DFT results

* tetragonal ordered InAs0.8Sb0.2 [I-4, #82], +2.4% shear strain between [001] and [110]: PET-OMat-S (machine-learned potential) (remark: without LO-TO splitting) highest Γ-point phonon frequency 205 cm⁻¹
* orthorhombic Rb2NaAgTiSe4 [C222, #21]: r2SCAN (remark: without LO-TO splitting) highest Γ-point phonon frequency 332 cm⁻¹
* trigonal In2Al2AsBi3 [P3m1, #156], on the lattice of In2Al2AsSb3: PBEsol+SOC (remark: without LO-TO splitting) highest Γ-point phonon frequency 352 cm⁻¹
* tetragonal Sc5Co4Fe [P4/mmm, #123]: PBEsol (remark: without LO-TO splitting) highest Γ-point phonon frequency 323 cm⁻¹
* tetragonal TaAu [P4/nmm, #129], -1.2% uniaxial strain along [100]: PBEsol (remark: without LO-TO splitting) highest Γ-point phonon frequency 184 cm⁻¹
* rhombohedral Na2PbCdCl6 [R3, #146]: r2SCAN (remark: without LO-TO splitting) highest Γ-point phonon frequency 247 cm⁻¹
* tetragonal Cd2HgS3 [P-4m2, #115]: r2SCAN (remark: without LO-TO splitting) highest Γ-point phonon frequency 286 cm⁻¹
* rhombohedral ordered Sc0.625Al0.375N [R-3m, #166]: r2SCAN (remark: without LO-TO splitting) highest Γ-point phonon frequency 752 cm⁻¹
* rhombohedral Pb2AlTaO6 [R-3, #148]: HSE06 (remark: without LO-TO splitting) highest Γ-point phonon frequency 844 cm⁻¹
* trigonal Ba2CaH6 [P-3m1, #164]: r2SCAN (remark: without LO-TO splitting) highest Γ-point phonon frequency 1193 cm⁻¹
* orthorhombic TeOCl2 [Pca2_1, #29]: SevenNet-0+D3(BJ) (machine-learned potential) (remark: without LO-TO splitting) highest Γ-point phonon frequency 668 cm⁻¹
* NbCo4Al [F-43m]: HSE06 (remark: without LO-TO splitting) highest Γ-point phonon frequency 398 cm⁻¹
* tetragonal K2TeBr4I2 [I4/m, #87], +3% biaxial strain in the (001) plane: PBEsol (remark: without LO-TO splitting) highest Γ-point phonon frequency 181 cm⁻¹
* PbSi4GeC4 [Cm]: PBEsol (remark: without LO-TO splitting) highest Γ-point phonon frequency 857 cm⁻¹
* orthorhombic Nb2PtSi2 [Immm, #71]: MACE-MPA-0 (machine-learned potential) (remark: without LO-TO splitting) highest Γ-point phonon frequency 437 cm⁻¹
* tetragonal ordered Sr0.5Ca0.5Se3 [P-4, #81], on the lattice of SrCaS6: PBEsol (remark: without LO-TO splitting) highest Γ-point phonon frequency 252 cm⁻¹